Computed values

hexagonal CuHf5Sb3 (space group No. 193), after r2SCAN structural relaxation | hybrid DFT (HSE06) | ballistic-limit conductance per cross-sectional area, current crossing the (0001) plane: 0.468 ×10¹⁵ S/m² | ballistic-limit conductance per cross-sectional area, current crossing the (10-10) plane: 0.244 ×10¹⁵ S/m² | ballistic-limit conductance per cross-sectional area, current crossing the (11-20) plane: 0.249 ×10¹⁵ S/m² | ballistic-limit conductance per cross-sectional area, current crossing the (10-11) plane: 0.407 ×10¹⁵ S/m²
hexagonal AgMgLa (space group No. 189), after r2SCAN structural relaxation | DFT (PBEsol) | ballistic-limit conductance per cross-sectional area, current crossing the (0001) plane: 0.550 ×10¹⁵ S/m² | ballistic-limit conductance per cross-sectional area, current crossing the (10-10) plane: 0.370 ×10¹⁵ S/m² | ballistic-limit conductance per cross-sectional area, current crossing the (11-20) plane: 0.376 ×10¹⁵ S/m² | ballistic-limit conductance per cross-sectional area, current crossing the (10-11) plane: 0.516 ×10¹⁵ S/m²